Formula; Symmetry; Theory; Result; experimental value
monoclinic Ba6Sb3IBr2; C2/m, #12; r²SCAN+rVV10; theoretical lowest direct bandgap including spin-orbit interaction 1.10 eV; -
monoclinic La6N5; C2/m, #12; r2SCAN; C46 1.2 GPa; -
orthorhombic Ir3Ga2B; Pmm2, #25; r2SCAN; "imaginary part of the dielectric constant due to interband transitions at 0.5 eV 35; imaginary part of the dielectric constant due to interband transitions at 0.75 eV 24; imaginary part of the dielectric constant due to interband transitions at 1 eV 25; imaginary part of the dielectric constant due to interband transitions at 1.25 eV 18; imaginary part of the dielectric constant due to interband transitions at 1.5 eV 16; imaginary part of the dielectric constant due to interband transitions at 2 eV 15"; -
orthorhombic ScRh6In5; Cmmm, #65; r2SCAN; cell volume per atom 16.4 Å³/atom; -
rhombohedral VMo4; R-3m, #166; r2SCAN; "electron occupation of the 3d subshell per vanadium atom 3.8; normalized first moment of the occupied V 3d projected density of states about E_F -1.91 eV; electron occupation of the 4d subshell per molybdenum atom 5.2; normalized first moment of the occupied Mo 4d projected density of states about E_F -2.75 eV"; -
Sc2Ga5Al; Pbam; r2SCAN; "intraband plasma frequency 5.92 eV; root-mean-square Fermi velocity 7.69 ×10⁵ m/s; ρ·λ 12.0 ×10⁻¹⁶ Ω m²; lowest free-carrier plasma energy 5.85 eV; largest intraband plasma frequency 6.03 eV; figure of merit ρλ along the optimal transport axis 11.7 ×10⁻¹⁶ Ω m²"; -
monoclinic Sc2Zr2N3; C2/m, #12; r2SCAN; C46 10.7 GPa; -
Ni8Si2P; C2/m; r2SCAN; formation energy per atom -0.43 eV atom⁻¹; -
tetragonal ThTc2Si2; I4/mmm, #139; r2SCAN; "intraband plasma frequency 4.40 eV; root-mean-square Fermi velocity 3.83 ×10⁵ m/s; ρ·λ 10.7 ×10⁻¹⁶ Ω m²; lowest free-carrier plasma energy 4.01 eV; largest intraband plasma frequency 5.10 eV; figure of merit ρλ along the optimal transport axis 7.90 ×10⁻¹⁶ Ω m²"; -
monoclinic Sr3Pt2P4; C2/m, #12; r2SCAN; "reflectance at 450 nm 38 %; reflectance at 550 nm 35 %; reflectance at 633 nm 33 %; reflectance at 650 nm 33 %"; -
tetragonal Mg3Rh4Al; P4/mmm, #123; r2SCAN; "⟨V_Bader⟩(Mg) 5.1 Å3; ⟨V_Bader⟩(Rh) 23.5 Å3; ⟨V_Bader⟩(Al) 5.5 Å3"; -
monoclinic Sr5Ti2N6; C2/c, #15; r2SCAN; bulk elastic modulus 72 GPa; -
monoclinic CaLa2YAs4; P2/m, #10; r²SCAN+rVV10; "imaginary part of the dielectric constant due to interband transitions at 0.5 eV 23; imaginary part of the dielectric constant due to interband transitions at 0.75 eV 13; imaginary part of the dielectric constant due to interband transitions at 1 eV 11; imaginary part of the dielectric constant due to interband transitions at 1.25 eV 10; imaginary part of the dielectric constant due to interband transitions at 1.5 eV 8.4; imaginary part of the dielectric constant due to interband transitions at 2 eV 6.0"; -
orthorhombic Mg2CdSeS2; Cmc21, #36; r²SCAN+rVV10; "EFG V_zz (Se) -7.50 ×10²¹ V/m²; quadrupole asymmetry parameter for selenium 0.76; EFG V_zz (S) 3.53 ×10²¹ V/m²; quadrupole asymmetry parameter for sulfur 0.07; magnitude of e²qQ/h at the S site 5.93 MHz; position of the highest-frequency peak in the sulfur NQR spectrum 2.97 MHz"; -
monoclinic RbLaCdO3; P21/m, #11; HSE06; "theoretical minimum direct energy gap 3.71 eV; theoretical band gap including spin-orbit coupling 3.60 eV"; -
tetragonal Sm2PdGa12; P4/nbm, #125; r2SCAN; density of states at the Fermi level 0.23 per eV per atom; -
orthorhombic Zr3NiPt2ZnGa2; Amm2, #38; r2SCAN; "electron occupation of the 4d subshell per zirconium atom 3.1; normalized first moment of the occupied Zr 4d projected density of states about E_F -2.64 eV; electron occupation of the 3d subshell per nickel atom 8.9; normalized first moment of the occupied Ni 3d projected density of states about E_F -2.04 eV; electron occupation of the 5d subshell per platinum atom 8.8; normalized first moment of the occupied Pt 5d projected density of states about E_F -4.18 eV"; -
rhombohedral Ca3PuO6; R-3, #148; r²SCAN+U; "electron occupation of the 6d subshell per plutonium atom 1.6; band center ε_6d − E_VBM of occupied Pu states -3.53 eV; electron occupation of the 5f subshell per plutonium atom 4.7; band center ε_5f − E_VBM of occupied Pu states -2.02 eV; electron occupation of the 2p subshell per oxygen atom 4.9; band center ε_2p − E_VBM of occupied O states -2.39 eV"; -
orthorhombic Ba2InAsTe5; Cmc21, #36; r²SCAN+rVV10; "⟨V_Bader⟩(Ba) 28.5 Å3; ⟨V_Bader⟩(In) 23.1 Å3; ⟨V_Bader⟩(As) 22.2 Å3; ⟨V_Bader⟩(Te) 42.9 Å3"; -
tetragonal Ba2Pt5P; I4mm, #107; r2SCAN; "Pt–P nearest-neighbor distance 2.33 Å; Ba–Pt nearest-neighbor distance 3.00 Å"; -
monoclinic NaVSe2F2; P21, #4; r2SCAN; "⟨V_Bader⟩(Na) 9.5 Å3; ⟨V_Bader⟩(V) 9.1 Å3; ⟨V_Bader⟩(Se) 31.7 Å3; ⟨V_Bader⟩(F) 16.7 Å3"; -
tetragonal InGa2Ge2; I4/mmm, #139; r2SCAN; worst-axis ρ_0λ 23.1 ×10⁻¹⁶ Ω m²; -
YF3; Pm-3m; r2SCAN; "shear modulus of elasticity 30.0 GPa; Young's modulus 79.8 GPa; Poisson's ratio ν 0.33; density 2.94 g/cc; bulk modulus of elasticity 77.6 GPa; universal anisotropy factor A_U 9.8"; YF3 (orthorhombic YF3 type, Pnma): density = 5.069 g/cm³ (X-ray density, X-ray diffraction)
(C4H10N2)(C6H6O2); P-1; r²SCAN+rVV10; "electron occupation of the 2p subshell per carbon atom 2.8; band center ε_2p − E_VBM of occupied C states -5.60 eV; electron occupation of the 1s subshell per hydrogen atom 0.6; band center ε_1s − E_VBM of occupied H states -6.19 eV; electron occupation of the 2p subshell per oxygen atom 4.7; band center ε_2p − E_VBM of occupied O states -4.97 eV"; -